First-principles data

DFT (PBEsol) predicts that Ta2NbN3 (Imm2) has a lattice constant a of 2.929 Å, a lattice constant b of 17.21 Å, a lattice constant c of 5.072 Å, a density of 12.91 g/cm³, a mean distance to the nearest neighbour of 2.213 Å and a shortest distance from N to its first shell of neighbours of 2.207 Å.